{"compound": "AgGaSe2 (101)/MgGeAs2 (101) interface, lattice match 2", "method": "r²SCAN+rVV10", "work of separation [J/m²]": 0.74, "interface dipole [eV]": 0.54}
{"compound": "NbAs (001)/RuGe (100) interface", "method": "r²SCAN+rVV10", "remark": "this method failed a lab check: work of separation", "work of separation [J/m²]": 2.54}
{"compound": "Pb (001) on top of TiC (110)", "method": "r²SCAN+rVV10", "work of separation [J/m²]": 1.35, "work of adhesion (at most twice the metal's surface energy) [J/m²]": 0.93, "contact angle [degrees]": 0}
{"compound": "NiS (11-20)/Ta2GaC (0001) interface", "method": "r²SCAN+rVV10", "work of separation [J/m²]": 4.02, "shortest distance across [Å]": 2.42}
{"compound": "NbP (001)/Ba3W2O9 (11-20) interface", "method": "r²SCAN+rVV10", "remark": "this method failed a lab check: work of separation", "work of separation [J/m²]": 0.39}
{"compound": "P-31m Ta2N(10-10) on P3121 GaPO4(10-10)", "method": "r²SCAN+rVV10", "remark": "this method failed a lab check: work of separation", "work of separation [J/m²]": 1.89}
{"compound": "Cu3VS4 (100)/K3OI (100) interface", "method": "r²SCAN+rVV10", "work of separation [J/m²]": 1.09, "interface dipole [eV]": 2.53}
{"compound": "Pa-3 PdAs2(110) on Cmce CoGe2(110)", "method": "r²SCAN+rVV10", "work of separation [J/m²]": 2.32, "contact potential [eV]": 0.20}
{"compound": "LaCuOS (001)/Cu3NbSe4 (100) interface", "method": "r²SCAN+rVV10", "work of separation [J/m²]": 1.05, "interface dipole [eV]": 0.51}
{"compound": "LaNi2 (110)/Pd2Si (10-10) interface", "method": "r²SCAN+rVV10", "work of separation [J/m²]": 2.98, "shortest distance across [Å]": 2.20, "contact potential [eV]": -2.30}
{"compound": "R3m NiS(11-20) on Pna21 MgSiN2(010)", "method": "r²SCAN+rVV10", "remark": "this method failed a lab check: work of separation", "work of separation [J/m²]": 1.15}
{"compound": "Ag (001) on top of AlPO4 (10−12)", "method": "r²SCAN+rVV10", "remark": "this method failed a lab check: a work of adhesion's change between two substrates", "work of separation [J/m²]": 0.41, "work of adhesion (at most twice the metal's surface energy) [J/m²]": 0.41, "contact angle [degrees]": 133}